Computed values

Q: What does r2SCAN meta-GGA give for tetragonal Au₂RhIn (P4/mmm)?
A: The volume is 17 Å³ per atom.